Crystal, Functional, Remark, Rate per path of the adatom exchange mechanism with a surface-layer atom at 25 °C [s⁻¹], Rate per path of the adatom exchange mechanism with a surface-layer atom at 100 °C [s⁻¹], Rate per path of the adatom exchange mechanism with a surface-layer atom at 250 °C [s⁻¹], Rate per path of the adatom exchange mechanism with a surface-layer atom at 400 °C [s⁻¹]
a single Ir adatom on Cu(100) under 1.5% of biaxial tension, transition-state theory on RPBE with r2SCAN+rVV10's prefactor, "not checked against measurements; the prefactor is assumed, and may be tenfold off", 100000, 3.2e+06, 1.7e+08, 1.5e+09